Simulation summary

| Crystal | Symmetry | Theory | Remark | Result |
|---|---|---|---|---|
| rhombohedral CS₁₄ | R-3m, no. 166 | RS-DDH | - | calculated electronic band gap 4.52 eV |
| triclinic InGa₄AsPSb₃ | P1, no. 1 | MGGAC | doubtful | electron effective mass m* 0.21 m_e |